DFT results

Crystal & Symmetry & Case & Functional & Calculated widest band gap in the vicinity of the Fermi level [eV] & Calculated HOMO-LUMO energy gap ΔE$_{HL}$ [eV] \\
\hline
SiCO4 & C2221 & neutral O vacancy (site 2 of 2), 24-atom cell & HSE06@PBE & 7.547 & 7.547 \\
KNa$_4$Cl$_5$ & C2/m & neutral oxygen in an interstitial position (O$_{i}$), 30-atom cell & HSE06@PBE & 5.402 & 5.402 \\
CdZnTe$_2$ & P3m1 & neutral tellurium vacancy defect (Vac$_{Te}$) (next to 3 Cd and 1 Zn), 36-atom cell & HSE06@PBE & 1.728 & 1.728 \\
InAlPAs & P3m1 & neutral aluminum-on-indium antisite (Al$_{In}$) (site 3 of 3), 36-atom cell & r²SCAN & 1.459 & 1.459 \\